Formula & Symmetry & System & Theory & Remark & Result \\
\hline
A15 V$_3$Sn & - & uniaxially strained by -0.5% along [110] & r²SCAN & without LO-TO splitting & highest zone-center phonon 265 cm-1 \\
CsRbZn$_2$P$_2$ & P$\bar{3}$m1, No. 164 & - & PET-OMat-S (machine-learned potential) & - & shear modulus (Hill average) 21.10 GPa; Young's modulus (Hill average) 52.28 GPa; elastic constant C11 93.01 GPa; elastic constant C12 27.01 GPa; elastic constant C13 7.96 GPa; elastic constant C33 49.46 GPa \\
Cs$_2$AgYCl$_6$ & Fm$\bar{3}$m, No. 225 & - & HSE06 & - & calculated band gap 5.38 eV \\
ordered K0.5Rb1.5Se0.5Te0.5 & R3m & - & PBEsol & - & transverse speed of sound in a polycrystal 1.391 km/s; elastic Debye temperature 130.6 K \\
Sc$_2$ZrIn & P4/mmm, No. 123 & +2% biaxial (001) strain at constant perpendicular cell length & r²SCAN & - & mean distance to the nearest neighbour 3.158 Å; shortest distance from Sc to its first shell of neighbours 3.136 Å; longest distance from Sc to its first shell of neighbours 3.410 Å \\
Cs$_4$Au$_2$SbP & Amm2, No. 38 & - & r²SCAN50 & - & volume 38.6 Å³/atom \\
B4P2AsSb & P3m1 & - & PET-OMat-S (machine-learned potential) & - & shear modulus (Hill average) 112.3 GPa; Young's modulus (Hill average) 262.2 GPa; elastic constant C11 288.3 GPa; elastic constant C12 64.24 GPa; elastic constant C13 31.92 GPa; elastic constant C33 349.7 GPa \\
Na$_2$SnGeCl$_6$ & R3, No. 146 & lattice parameters set to Na$_2$SnGeBr$_6$ values & PET-MAD-S 1.6 (machine-learned potential) & doubtful: a control may not isolate what it is meant to, or may not be quite as described; without LO-TO splitting & highest zone-center phonon 309 cm-1 \\
CuIn3As2Se2 & P-4m2 & - & PBEsol & - & formation energy -0.29 eV/atom \\
LaCo2Ge2 & I4/mmm & on the lattice of LaAu2Ge2 & HSE06 & - & magnetic moment 0.65 μB/atom \\
InGaB$_2$N$_4$ & Amm2, No. 38 & uniaxially strained by +1.2% along [010] & PBEsol & - & volume 9.3 Å³/atom \\
ScInGaN$_3$ & P3m1, No. 156 & - & PBEsol & - & formation energy -0.67 eV/atom \\